[DFT (PBEsol)] P1 S3 Y4 (Pm-3m) (remark: doubtful): energy of mixing from YS and YP in the Fm-3m structure = -42.79 meV/atom